With DFT (PBE), we obtain for a (010) film of PtGe2 (about 12 Å thick) a WF of 4.61 eV.

With DFT (PBEsol), we obtain for a (11-20)-oriented surface of Cd2PCl (P3m1) (t_film = 8.6 Å) a γ_surf of 0.21 J m⁻².

Calculations on the neutral Si vacancy (site 1 of 3) in MoSi3C4 (P3m1) (32-site supercell, all Δμ = 0 relative to the elemental phases) with DFT (r2SCAN) (remark: doubtful: it includes the strain energy of another functional's geometry) yield an E_form of 5.08 eV.

Calculations on a (001)-oriented surface of PdAu2 (Cmcm) (t_film = 8.2 Å) with DFT (PBE) yield a WF of 5.20 eV.

Calculations on the neutral Si vacancy (site 1 of 2) in GeSi2N4 (P21/m) (cell size N_atoms = 28) with DFT (PBE) yield a total spin magnetic moment of the cell of 4 Bohr magnetons.

With DFT (PBEsol), we obtain for the neutral Au vacancy in NaAu2 (Fd-3m) (cell size N_atoms = 24) an average DOS within approximately ±0.4 eV of the Fermi level of 0.263 states/eV per atom.

With DFT (PBEsol), we obtain for a (100)-oriented surface of NbMo (P2/m) (t_film = 6.5 Å) a WF of 3.83 eV.

With RPBE, we obtain for a (110)-oriented surface of zincblende FeN (F-43m) (t_film = 10.3 Å) (remark: doubtful) an average DOS within approximately ±0.2 eV of the Fermi level of 0.710 states/eV per atom.